Simulation summary

[r2SCAN+rVV10] bare Mo(110), hexamethyldisilazane adsorbed, 1.12 nm² cell: shortest C–Mo distance between the molecule and the surface (C in the molecule, Mo in the surface) = 2.64 Å, shortest N–Mo distance between the molecule and the surface (N in the molecule, Mo in the surface) = 2.62 Å, maximum Si-N bond elongation upon adsorption = 3 %, Bader charge of the adsorbate = -0.17 e